Computed values

We ran r2SCAN+rVV10 on Au2(Se2O5)(SeO3)2 (C2/c, no. 15) and found that its magnetic moment is 0.00 μB/atom.
When ottemannite tin sesquisulfide is calculated with r2SCAN+rVV10, the magnetic moment is 0.00 μB/atom.
When KPbAs (P63mc, no. 186) is calculated with DFT (PBE), the magnetic moment is 0.00 μB/atom.
When Li2BeS2 (Pna21, no. 33) is calculated with DFT (PBE), the magnetic moment is 0.00 μB/atom.